DFT (r2SCAN) run on Sb6O13 (Cm) finished: calculated bandgap energy = 2.1 eV
hybrid DFT (HSE06) run on orthorhombic BiCa4Br5 (Cmmm) finished: calculated bandgap energy = 2.3 eV
DFT-PBEsol run on hexagonal Ga3Cr2Zr3 (P6_3/mcm) finished: calculated bandgap energy = 0.0 eV
DFT (r2SCAN) run on monoclinic CoMn2As2 (P2_1/m) finished: calculated bandgap energy = 0.0 eV
hybrid DFT (HSE06) run on tetragonal TiCl2F (P4_2/mmc) finished: calculated bandgap energy = 2.6 eV
hybrid DFT (HSE06) run on Li2CdSiS4 (Pmn21) finished: calculated bandgap energy = 3.9 eV [observed: band gap = 3.76 eV (orthorhombic)]
DFT (r2SCAN) run on Sr2AlAsO6 (Fm-3m) finished: calculated bandgap energy = 2.1 eV
r²SCAN+U run on cubic PdNiAc2O6 (Fm-3m) finished: calculated bandgap energy = 1.5 eV
HSEsol run on příbramite (CuSbSe2) (Pnma) finished: calculated bandgap energy = 1.3 eV [observed: optical gap = 1.05 eV]
hybrid DFT (HSE06) run on O3-CrKO2 finished: calculated bandgap energy = 4.8 eV
hybrid DFT (HSE06) run on hexagonal BiKCl2F6 (P6_3/mmc) finished: calculated bandgap energy = 2.8 eV
hybrid DFT (HSE06) run on CsH (Pm-3m) finished: calculated bandgap energy = 3.6 eV [observed: CsH (Fm-3m): band gap = 4.4 eV (at zero pressure)]
DFT (r2SCAN) run on hexagonal Cs2TiTe3O9 (P6_3/m) finished: calculated bandgap energy = 3.0 eV
hybrid DFT (HSE06) run on cubic Pb2Na2S3 (I2_13) finished: calculated bandgap energy = 1.8 eV
r²SCAN+U+rVV10 run on Mn3O5 (C2/c) finished: calculated bandgap energy = 0.0 eV
hybrid DFT (HSE06) run on orthorhombic MgSrF4 (Cmc2_1) finished: calculated bandgap energy = 9.1 eV